{"formula": "Zn2GeTe4", "sg": "I-42m", "xc": "r²SCAN", "theoretical energy gap [eV]": 0.81}
{"formula": "CuMg2GaSe4", "sg": "I-4", "xc": "r²SCAN+rVV10", "theoretical energy gap [eV]": 1.48}